{"formula": "OH-terminated amorphous SiO2 (4.1 OH nm⁻²)", "case": "dicarbonyl(cyclopentadienyl)cobalt adsorbed on a full inhibitor layer of bis(dimethylamino)dimethylsilane (bound by SiMe2(NMe2)2 + H* → SiC4H12N* + C2H7N; 2.1 per nm²), less one molecule per cell,, 1.45 nm² surface unit cell, gas-phase pressure of 10 Pa", "xc": "transition-state theory on rev-vdW-DF2//r2SCAN+rVV10", "remark": "not checked against measurements; one patch of a glass that a learned potential made; the reference layer relaxed to a lower form; the slab has a lower form; with estimated vibrations", "log10 θ_mol,eq (fractional, non-reactive) at 250 °C": -8.3}
{"formula": "β-Si3N4(0001) with 6.0 OH and 6.0 NH per nm², carrying the product of Mo(cht)(CO)3 → Mo(cht)(CO)2* + CO", "case": "H2 adsorbed, 1.50 nm² surface unit cell, gas-phase pressure of 10 Pa", "xc": "transition-state theory on HSE06-D3(BJ)//r2SCAN+rVV10", "remark": "not checked against measurements; the precursor's own reaction is doubtful; the slab has a lower form", "log10 θ_mol,eq (fractional, non-reactive) at 250 °C": -7.5}
{"formula": "clean (110) facet of W", "case": "MoF6 adsorbed on a full inhibitor layer of butylphosphonic acid (bound by BuPO3H2 → PC4H10O3* + ½ H2; 5.4 per nm²), 1.48 nm² surface unit cell, gas-phase pressure of 10 Pa", "xc": "transition-state theory on optB88-vdW//r2SCAN+rVV10", "remark": "not checked against measurements; each molecule is taken to wait as the bound ion; the adsorbed precursor is ionized, so this holds only at about one per cell; with estimated vibrations", "log10 θ_mol,eq (fractional, non-reactive) at 400 °C": 0.0}
{"formula": "amorphous HfO2 with 6.7 OH per nm²", "case": "GaCl3 adsorbed on a full inhibitor layer of aniline (bound by aniline + OH* → C6H6N* + H2O; 4.2 per nm²), 1.19 nm² cell, gas at 10 Pa", "xc": "transition-state theory on optB88-vdW//r2SCAN+rVV10", "remark": "not checked against measurements; one patch of a glass that a learned potential made; with estimated vibrations", "log10 θ_mol,eq (fractional, non-reactive) at 250 °C": -4.1}
{"formula": "pristine (100) surface of TiN", "case": "bis(ethylcyclopentadienyl)ruthenium adsorbed on a full inhibitor layer of butanoic acid (bound by nPrCOOH → C4H7O2* + ½ H2; 5.6 per nm²), 1.78 nm² surface unit cell, gas-phase pressure of 10 Pa", "xc": "transition-state theory on rev-vdW-DF2//r2SCAN+rVV10", "remark": "not checked against measurements; with estimated vibrations", "log10 θ_mol,eq (fractional, non-reactive) at 250 °C": -10.2}
{"formula": "clean (0001) facet of Ru", "case": "dicobalt hexacarbonyl tert-butylacetylene adsorbed on a full inhibitor layer of (dimethylamino)trimethylsilane (bound by SiMe3(NMe2) → SiC5H14N* + ½ H2; 1.9 per nm²), 1.57 nm² surface unit cell, gas-phase pressure of 10 Pa", "xc": "transition-state theory on rev-vdW-DF2//r2SCAN+rVV10", "remark": "not checked against measurements; it binds more strongly between the inhibitors; with estimated vibrations", "log10 θ_mol,eq (fractional, non-reactive) at 250 °C": -10.7}
{"formula": "clean (110) facet of Mo", "case": "Si(NCO)4 adsorbed on a full inhibitor layer of aniline (bound by aniline → C6H6N* + ½ H2; 2.6 per nm²), 1.54 nm² surface unit cell, gas-phase pressure of 10 Pa", "xc": "transition-state theory on r2SCAN+rVV10", "remark": "not checked against measurements; with estimated vibrations", "log10 θ_mol,eq (fractional, non-reactive) at 250 °C": -7.1}
{"formula": "clean (111) facet of Cu", "case": "bis(ethylcyclopentadienyl)ruthenium adsorbed on a full inhibitor layer of (dimethylamino)dimethyl(octyl)silane (bound by SiMe2(nOct)(NMe2) → SiC12H28N* + ½ H2; 1.3 per nm²), 1.48 nm² surface unit cell, gas-phase pressure of 10 Pa", "xc": "transition-state theory on rev-vdW-DF2//r2SCAN+rVV10", "remark": "not checked against measurements; with estimated vibrations", "log10 θ_mol,eq (fractional, non-reactive) at 250 °C": -8.7}